| Crystal | Space group | System | Method | Substitution energy E_sub [eV] |
|---|---|---|---|---|
| pilsenite (Bi4Te3) | R-3m | Cd substituting for Bi (3-fold site), 1 in 16 | PBEsol | 0.91 |
| Pd6TaMg | P4/mmm, #123 | manganese substitutional on magnesium, on 1 of 4 sublattice sites | r2SCAN | 0.52 |